Crystal & System & Method & Remark & ¹⁷O quadrupole coupling constant (C_Q) [MHz] \\
\hline
amorphous InGaZnO4 (cooled at 270 K/ps) & O atom (bonded to 1 In and 2 Ga at 1.86 to 2.34 Å), defect-free, quenched sample 5 & r²SCAN with semicore states & such values missed their lab check; a learned potential made the glass & 4.63 \\
a-In-Ga-O (cation ratio In:Ga = 3:1) & O atom (bonded to 3 Ga; 3.56 Å from the defect) at interstitial H (charge -1; as H on metal; nearest metals Ga at 1.7 Å, In at 1.7 Å, Ga at 2.6 Å, In at 2.9 Å and In at 3.4 Å) & LAK on r²SCAN geometries & such values missed their lab check; a learned potential made the glass; usually not the lowest form at this charge; includes a lasting rearrangement of the glass & 3.47 \\